Computed values

Calculations on trigonal Sc2RbCs3Br9 (P-3m1, No. 164) with HSE06 yield a calculated energy gap for one spin direction of 4.93 eV. With HSE06, we obtain for monoclinic Sc3Br7Cl (Cm, No. 8) a calculated energy gap for one spin direction of 3.83 eV.